open-framework elemental silicon (Si24), Ir substitutional (Ir_Si) (site 3 of 3), 1 in every 60 substituted by PBEsol (remark: doubtful) -> net spin moment of the cell 0.263 μB, largest spin moment on one atom 0.030 μB
CrMgP₂O₇ [C2, monoclinic], As dopant on a P site (As_P), dopant: As, 12.5% by PBEsol (remark: doubtful: the cell isn't fully relaxed) -> net spin moment of the cell 16 μB, largest spin moment on one atom 3.284 μB
Mg₂Si₂PAs₃ [C2, monoclinic], Na dopant on a Mg site (Na_Mg), 1 in every 8 substituted by AM05 -> net spin moment of the cell 0.998 μB, largest spin moment on one atom 0.197 μB
ordered ZnCl₁.₅Br₀.₅ [Pmm2, orthorhombic], Sb dopant on a Zn site (Sb_Zn) (next to 2 Br and 2 Cl), 1 in every 8 substituted by r2SCAN+D3(BJ)-ATM -> net spin moment of the cell 1 μB, largest spin moment on one atom 0.406 μB
GaPSe₄ [P-42c, tetragonal], Sb dopant on a Se site (Sb_Se), 1 in every 32 substituted by r2SCAN+D3(BJ) -> net spin moment of the cell 1 μB, largest spin moment on one atom 0.185 μB
Sr3Ca3As4P2 [P-62m], Sn substituting for P, 1 in 6 by HSE06 (remark: doubtful) -> net spin moment of the cell 1 μB
indium gallium zinc oxide (InGaZnO₄) [R3m, rhombohedral], Re dopant on a Zn site (Re_Zn), 1 in every 4 substituted by PBEsol (remark: doubtful) -> net spin moment of the cell 0.111 μB, largest spin moment on one atom 0.065 μB
defect chalcopyrite Al₂HgS₄, neutral Hg-on-S antisite defect (Hg_S), calculated in a cell of 35 atoms by GAM -> net spin moment of the cell 1.999 μB, largest spin moment on one atom 0.222 μB
calcium silicon nitride (CaSiN₂) [I-42d, tetragonal], neutral missing Si atom (V_Si), calculated in a cell of 64 atoms by r2SCAN -> net spin moment of the cell 4 μB, largest spin moment on one atom 0.585 μB
FeYF₆, Co dopant on a Fe site (Co_Fe) in a sheet, dopant: Co, 16.7% by r2SCAN -> net spin moment of the cell 29 μB, largest spin moment on one atom 4.184 μB
zinc telluride (ZnTe) [P6₄22, hexagonal], Ga dopant on a Zn site (Ga_Zn), 1 in every 12 substituted by WC (remark: doubtful) -> net spin moment of the cell 0.000 μB, largest spin moment on one atom 0.000 μB
stannite Cu2CdGeSe4 [I-42m], Ru substituting for Cu, 10% Ru by PBEsol (remark: doubtful: the moment doesn't fit the electron count, so bands are partly filled on this k-mesh) -> net spin moment of the cell 2.63 μB, largest spin moment on one atom 1.280 μB
tetragonal barium molybdate(VI), Na dopant on a Ba site (Na_Ba), 1 in every 4 substituted by mBJ -> net spin moment of the cell 1 μB, largest spin moment on one atom 0.378 μB
ZrHf₄S₅Se₅ [P3m1, trigonal], I dopant on a S site (I_S) (site 2 of 5), 1 in every 15 substituted by MGGAC (remark: doubtful: the moment doesn't fit the electron count, so bands are partly filled on this k-mesh) -> net spin moment of the cell 0.616 μB, largest spin moment on one atom 0.094 μB
RhIr₂ [Immm, orthorhombic], Co dopant on a Rh site (Co_Rh), 1 in every 9 substituted by r2SCAN+rVV10 (remark: doubtful) -> net spin moment of the cell 2.392 μB
hexagonal caesium tetrafluoroaluminate [P-62m, hexagonal], Sn dopant on an Al site (Sn_Al), 1 in every 6 substituted by r2SCAN -> net spin moment of the cell 1 μB, largest spin moment on one atom 0.243 μB